Calculated properties

compound	space group	case	functional	result
RhRu3	P-6m2	-	PBEsol+DMFT	maximum long-time d-shell magnetic moment in the paramagnetic phase 0.107 μ_B; largest equal-time local magnetic moment of any d shell 1.613 μ_B
AlIn5N5As	P1	Cd-on-In substitution (site 3 of 5), 1 out of 10	DFT (LDA)	DOS within ~0.4 eV of EF 0.067 states/eV per atom